First-principles data

Calculations on WRh5 (space group Cmmm) with r2SCAN yield a theoretical density of 13.80 g/cc, a formation energy with respect to competing phases of 0 meV atom⁻¹, an atomization energy per atom of 6.06 eV atom⁻¹ and a Fermi-level density of states of 0.71 per eV per atom. Calculations on AlSb (space group F-43m) with HSEsol yield a high-frequency relative permittivity of 9.98, a lowest Γ-point optical vibrational wavenumber of 323 cm^-1 and a highest optical phonon frequency for q → 0 including the nonanalytic term of 343 cm^-1. Measurements on it find an electronic permittivity of 10.2 (cubic). With Boltzmann equation in r2SCAN, we obtain for hexagonal InFeO<sub>3</sub> a ratio of coherence conductivity κ<sub>c</sub> to total lattice thermal conductivity κ<sub>L</sub> at 300 K (BTE with the r2SCAN functional) of 1.61 % and a mean fractional phonon linewidth at T = 300 K from r²SCAN Boltzmann transport calculations of 1.61 %. With r2SCAN, we obtain for the PdTiZr(311) surface (space group Amm2, No. 38) a surface formation energy of 1.81 J/m2. With r2SCAN, we obtain for AlZnSbTe (space group Pmn2<sub>1</sub>, No. 31) a bulk elastic modulus of 52 GPa. With DD-RSH-CAM with spin-orbit coupling, we obtain for Al<sub>2</sub>InAs<sub>3</sub> (space group Cc, No. 9) an offset of the lowest direct gap above the band gap calculated with DD-RSH-CAM of 0.05 eV. With AMSET without the carriers' screening of phonons (r2SCAN's bands fitted to HSE06's, with spin-orbit coupling), we obtain for Ba2In2O5 (space group Ima2) a fraction of hole scattering due to polar phonons in the pure crystal at 900 K of 98 %, a ratio of the maximum p-type power factor along the best axis to the worst-axis power factor at the same carrier concentration (AMSET, 900 K) of 770.1, a p-type PF_max (AMSET, best axis, 900 K) of 4.2 μW/(cm K²), an AMSET-predicted p-type electrical conductivity at a carrier density of 10¹⁹ cm⁻³ and T = 900 K of 5 S/cm and a μ<sub>p</sub> from AMSET at 900 K and 10¹⁹ holes/cm³ of 3 cm²/(V s). Calculations on Sc<sub>5</sub>S<sub>7</sub> (space group C2/m, No. 12) with r2SCAN yield an enthalpy of formation of -2.16 eV atom⁻¹.